DFT results

| formula | space group | theory | remark | B/G | longitudinal sound velocity [km/s] | S-wave velocity VS [km/s] | average sound velocity [km/s] | characteristic Debye temperature Θ [K] | glass limit of κ_lat [W/(m·K)] |
|---|---|---|---|---|---|---|---|---|---|
| Y2RhIr | P4/mmm | r²SCAN | metallic, and in good metals electrons carry most of the heat | 3.61 | 4.21 | 1.89 | 2.14 | 235 | 0.61 |
| CaMnO(BO3) | Pnma | r2SCAN+U | - | 2.00 | 7.49 | 4.10 | 4.57 | 613 | 1.8 |
| Ba3Al2Sn3 | Cmcm | r²SCAN | metallic, and in good metals electrons carry most of the heat | 1.44 | 3.46 | 2.08 | 2.30 | 213 | 0.41 |
| Hg2Ge2AsP3 | C2 | r²SCAN | - | 1.87 | 4.34 | 2.42 | 2.70 | 282 | 0.63 |
| TiPdCuZn | F-43m | r²SCAN | metallic, and in good metals electrons carry most of the heat | 3.98 | 4.99 | 2.16 | 2.44 | 302 | 0.89 |
| Cs3Rb2TlBr6 | C2/m | r2SCAN+rVV10 | - | 2.48 | 2.43 | 1.25 | 1.40 | 119 | 0.22 |
| La2AsSe | I41/amd | r2SCAN+rVV10 | metallic, and in good metals electrons carry most of the heat | 1.74 | 4.58 | 2.61 | 2.90 | 282 | 0.58 |
| YMnRhGe2 | I-4m2 | r²SCAN | metallic, and in good metals electrons carry most of the heat | 1.85 | 5.28 | 2.96 | 3.29 | 378 | 0.92 |
| YSc3Cu8 | P3m1 | r²SCAN | metallic, and in good metals electrons carry most of the heat | 2.50 | 5.03 | 2.57 | 2.88 | 345 | 0.92 |
| Ba3In2O4S2 | I4/mmm | r²SCAN | - | 2.06 | 4.59 | 2.49 | 2.78 | 304 | 0.72 |
| Ni2Nb9S6 | P-62m | r²SCAN | metallic, and in good metals electrons carry most of the heat | 2.18 | 5.75 | 3.06 | 3.42 | 388 | 0.96 |
| Sc4Ni7Ge6 | Im-3m | r²SCAN | metallic, and in good metals electrons carry most of the heat | 2.00 | 5.74 | 3.15 | 3.51 | 430 | 1.1 |
| BeSeO3·H2O | P212121 | r²SCAN | - | 1.08 | 4.46 | 2.87 | 3.15 | 432 | 1.2 |
| Ir6ZnGa5 | Immm | r²SCAN | metallic, and in good metals electrons carry most of the heat | 2.55 | 4.88 | 2.47 | 2.77 | 345 | 0.95 |
| Au3In2Sn2 | C2/m | r²SCAN | metallic, and in good metals electrons carry most of the heat | 4.13 | 2.82 | 1.21 | 1.37 | 141 | 0.35 |
| La2AuO4 | Cmce | r²SCAN | metallic, and in good metals electrons carry most of the heat | 4.52 | 4.43 | 1.83 | 2.07 | 246 | 0.72 |
| Ba2Mg12Al5 | R-3m | r²SCAN | metallic, and in good metals electrons carry most of the heat | 1.29 | 5.62 | 3.47 | 3.83 | 395 | 0.84 |
| MnRu5Si4 | P4/mmm | r²SCAN | metallic, and in good metals electrons carry most of the heat | 2.28 | 6.69 | 3.52 | 3.94 | 504 | 1.4 |
| Ag3FeV2O8 | C2/c | r2SCAN+U | - | 4.28 | 4.67 | 1.97 | 2.23 | 283 | 0.87 |
| Ta5GaGe2 | I4/mcm | r²SCAN | metallic, and in good metals electrons carry most of the heat | 1.68 | 5.20 | 2.99 | 3.33 | 388 | 0.96 |
| Mn2FeTi3(PO4)6 | R3 | r2SCAN+U | - | 2.32 | 7.86 | 4.11 | 4.60 | 592 | 1.7 |
| La2InSb | Cmcm | r2SCAN+rVV10 | metallic, and in good metals electrons carry most of the heat | 1.92 | 3.77 | 2.09 | 2.32 | 213 | 0.42 |
| NbV2Mo3 | P4/mmm | r²SCAN | metallic, and in good metals electrons carry most of the heat | 3.64 | 5.98 | 2.68 | 3.03 | 365 | 1.0 |
| NbCo4Ni | F-43m | r²SCAN | metallic, and in good metals electrons carry most of the heat | 2.60 | 5.86 | 2.95 | 3.31 | 430 | 1.2 |